At the RPBE ΔSCF on r2SCAN+rVV10 geometries level, a surface W atom (bonded to 10 W, and to C and Ni of the adsorbate; level with the adsorbate-free surface's top heavy atom; one of 2 alike) beside the adsorbed product of the step Ni(CO)4 → Ni(CO)3* + CO* on bare W(110) (coverage 0.88 per nm²) (remark: its lab check passed, but had no case like this; the product may have lower forms) shows an E_B(W 4f7/2) (E_F = 0, calibrated to one experimental line) of 31.16 eV and an E_B(W 4f7/2) − E_B(substrate W 4f7/2) of -0.23 eV.
According to optB86b-vdW, a parallel bilayer of CdI2-type ZnBr2 on HfSe2 in AbC CaB stacking (registry given bottom first, anions in caps, strained to a shared lattice constant a) (remark: not checked against measurements; sensitive to the choice of valence shells) has a stacking energy relative to AbC AbC of 68.11 meV per unit cell and an interlayer distance between facing atomic planes of 3.732 angstrom.
At the PBEsol ΔSCF on r2SCAN+rVV10 geometries level, a Hf atom (in C4H12HfN2; bonded to 2 N, and to 3 O of the surface) of the adsorbed product of the step Hf(NMe2)3* → Hf(NMe2)2* + NMe2* (earlier: Hf(NMe2)4 dissociates at its bond to NMe2) on bare (1̄11) surface of monoclinic ZrO₂ (areal coverage of 0.75 per square nanometer) (remark: its lab check passed, but had no case like this; its calibration, in a metal, may not carry over; the product may have lower forms; less sure for a transition metal in a compound) shows an E_B(Hf 4f7/2) (adsorbate-free surface E_vac = 0, calibrated to one experimental line) of 21.39 eV.
At the r2SCAN+rVV10 level, the band of the As-H stretch of AsH2 bonded to Si (the lower in wavenumber of 2 such; one mode per cell) at the reacting site after the step AsH3(g) → AsH2* + H* (at the two atoms of one dimer (bare Si and bare Sn)) on clean (2 × 1) Si(001) surface (2.4 nm² per periodic cell) (remark: not checked against measurements; the product may have lower forms) shows an infrared intensity I_⊥ (per cell, field perpendicular to the surface plane) of 0.3 km/mol.
At the RPBE//rev-vdW-DF2 level, the reaction ScCp3(g) + 9/2 SiH2I2(g) → ScSi(s) + 7/2 SiI2(g) + 15/2 C2H2(g) + 9/2 H2(g) + 2 I(g) (remark: this method missed its lab check, putting depositions too far uphill) shows a reaction energy (electronic) of 22.81 eV, a thermodynamic driving force as ΔG of reaction at 200 °C, each gas at 1 bar of 13.36 eV, a thermodynamic driving force as ΔG of reaction at 300 °C, each gas at 1 bar of 11.59 eV and a thermodynamic driving force as ΔG of reaction at 400 °C, each gas at 1 bar of 9.81 eV.
According to rev-vdW-DF2 on r2SCAN+rVV10 geometries, one Kr atom in amorphous Y2Si2O7 (at one cell's bottleneck, in a ring of 4 Y, 3 Si and 7 O atoms, centred 0.24 Å from the nearest atom of the undisturbed glass, closest contact Kr to O 2.57 Å) (remark: not checked against measurements; a learned potential made the glass; bonds of the glass change; a lower path may be missing) has a percolation barrier for permeation through the glass, measured from the free gas of 4.52 eV and a diffusion activation energy E_D (maximum along the most favourable pathway through the glass, measured from the most stable site) of 3.82 eV.
At the optB88-vdW//rev-vdW-DF2 level, CH2N(CH2)CH2CH2N adsorbed on Co/Si-terminated CoSi2(110) (remark: the same calculation in rev-vdW-DF2 missed its lab check) shows a formation energy referenced to gas-phase CH₄, NH₃ and H₂ of 3.20 eV.
At the HISS level, a V_O–S pair near the amorphous Al₂O₃/β-Ga₂O₃(2̄01) heterointerface (in the amorphous Al₂O₃, 1.1 Å away from interface 1) (remark: one site in one model; a lower structure may be missing; the passivant doesn't stay bonded at the defect; includes a wider rearrangement of the stack; its depth differs with its charge; not checked against measurements) shows a binding energy (positive if bound) relative to a free S atom (Fermi level at the VBM of β-Ga2O3) of 12.49 eV and a binding energy (positive if bound) relative to a free S atom (Fermi level at mid-gap of β-Ga2O3) of 2.23 eV.